Simulation summary

## TiWMoCo in Imm2, -0.5% uniaxial strain along [010]
r2SCAN meta-GGA results
density of states within about 0.2 eV of the Fermi level: 0.717 states/eV per atom
mean Fermi velocity: 4.177 10⁵ m/s
spin polarisation near the Fermi level: 21.81 %
largest spin moment on one atom: 1.508 μB

## CuBiO₂ in P2₁/m, -1.5% biaxial strain in the (001) plane
PBE0 results
remark: doubtful: the step to a band edge, which was taken from another method's bands, may not hold here
theoretical band gap: 2.43 eV

## SiH4 in I-43m
optB88-vdW results
volume: 13.2 Å³/atom

## YMnCuP₂ in I4̄m2
r2SCAN meta-GGA results
remark: not the ground state
net magnetic moment: 0.61 μB/atom

## Zn2PN3 in Cmc21, +2.4% uniaxial strain along [100], other dimensions held
DD-r²SCANH results
theoretical smallest direct gap: 5.320 eV

## Cr₂Mn₃Al in P4/mmm
PET-OMat-S (machine-learned potential) results
bulk modulus: 177 GPa

## CdAs₂ in I4₁22, +1.6% biaxial strain in the (100) plane
HSEsol results
theoretical smallest direct gap: 1.350 eV

## CsAuF₄ in P4/mmm
DFT-LDA results
theoretical band gap: 0.00 eV

## In₇GaSe₄S₄ in P3m1, at 1 GPa
r²SCAN+D3(BJ) results
hole mass (harmonic mean over directions): 0.298 m_e

## Pt7Ag4 in C2/m
SevenNet-l3i5 (machine-learned potential) results
remark: without LO-TO splitting
highest zone-center phonon frequency: 169 cm-1

## WGe₂ in I4/mmm, +2.4% biaxial strain in the (110) plane, other dimensions held
PBEsol+D3(BJ)+SOC results
density of states within about 0.2 eV of the Fermi level: 0.328 states/eV per atom
mean Fermi velocity: 4.376 10⁵ m/s

## In₂Ga₃N₅ in R3m
PET-MAD-S 1.6 (machine-learned potential) results
remark: without LO-TO splitting
highest zone-center phonon frequency: 714 cm-1